Computed values

When AgTe2Se (space group I4/mmm) (-4.5% uniaxial strain along [001]) is calculated with WC, the volume per atom is 25.0 Å^3/atom.